Formula & Symmetry & Theory & Formation energy [eV per atom] \\
\hline
KNaHfF6 & P312 & SevenNet-0 (machine-learned potential) & -3.4 \\
Al₂HfZn₃ & P4/mmm & r²SCAN & -0.1 \\